First-principles data

Calculations on ThIn (P4/mmm) with r²SCAN yield a formation energy of -0.38 eV per atom.